Calculated properties

| Compound | Space group | Case | Functional | Remark | Result |
|---|---|---|---|---|---|
| V8Mo4Cr(110) surface | No. 12 | 7.6 Å thin film | WC | - | DOS within ~0.2 eV of E_F 1.225 states/eV per atom |
| Ba2SrMg(110) surface | No. 99 | 15.0 Å thin film | r2SCAN+SOC | - | DOS within ~0.2 eV of E_F 1.366 states/eV per atom |
| SrTiSn3(11-20) surface | No. 194 | 3.5 Å thin film | PBEsol | - | DOS within ~0.2 eV of E_F 1.591 states/eV per atom |
| Ba2As | Fm-3m | - | WC | - | DOS within ~0.2 eV of E_F 0.826 states/eV per atom; average Fermi velocity 3.485 10⁵ m/s |
| Mg4PdBi(001) surface | No. 15 | 7.9 Å thin film | HSE06 | - | DOS within ~0.2 eV of E_F 0.318 states/eV per atom |
| CrIr2Rh | Ama2 | - | MS-B86bl | - | DOS within ~0.2 eV of E_F 0.782 states/eV per atom; near-E_F spin polarization 39.39 %; highest spin moment of any atom 1.699 μB |
| CrNi4 | No. 87 | - | r2SCAN+rVV10 | - | DOS within ~0.2 eV of E_F 1.199 states/eV per atom |
| ZrFeSb(11-20) surface | No. 186 | 8.6 Å thin film | HSE06 | - | DOS within ~0.2 eV of E_F 0.363 states/eV per atom; near-E_F spin polarization 20.78 %; highest spin moment of any atom 2.950 μB |
| Hf2AgZn2 | No. 127 | - | optB88-vdW | - | DOS within ~0.2 eV of E_F 0.641 states/eV per atom |
| ScAu8Ag2 | - | (100)-oriented slab, thickness t ≈ 14 Å (ordered-cell indices), Cu substitution at the outermost Ag sites | HSE06 | doubtful | DOS within ~0.2 eV of E_F 0.223 states/eV per atom |
| Sc2VC2 | No. 15 | - | PBEsol | - | DOS within ~0.2 eV of E_F 0.564 states/eV per atom |
| Mn2CrCGe(100) surface | No. 140 | 10.4 Å thin film | vdW-DF | - | DOS within ~0.2 eV of E_F 0.719 states/eV per atom; near-E_F spin polarization 5.19 %; highest spin moment of any atom 3.020 μB |
| VMo4GeSi2(101) surface | No. 140 | 8.6 Å thin film | r²SCAN | - | DOS within ~0.2 eV of E_F 0.695 states/eV per atom |
| ScAuAg | - | (110)-oriented slab, ≈7 Å thick, Ag → Cd substitution at the outermost Ag sites | HSE06 | - | DOS within ~0.2 eV of E_F 0.382 states/eV per atom |
| Ba3O(110) surface | No. 67 | 9.0 Å thin film | HSE06 | - | DOS within ~0.2 eV of E_F 0.848 states/eV per atom |
| RhAu2Zn3 | P4/mmm | - | LDA | - | DOS within ~0.2 eV of E_F 0.254 states/eV per atom |